L12 Ni3Ti; HSE06; bulk modulus K 212 GPa
Cd2PbRb2Se4 [C2/m]; PBEsol; bulk modulus K 25 GPa
Cs4F5K [I4]; PET-MAD-S 1.6 (machine-learned potential); bulk modulus K 25 GPa
Hg2P4PbSn [I-4]; PBEsol; bulk modulus K 62 GPa
rocksalt AsLa; PBEsol; bulk modulus K 71 GPa; vs experiment: bulk modulus 92 GPa
AlCMn4 [I422]; PBEsol; bulk modulus K 270 GPa
Pt4S3Se [I-42m]; r²SCAN; bulk modulus K 137 GPa
SSe2TeZn4 [P3m1]; PBEsol; bulk modulus K 62 GPa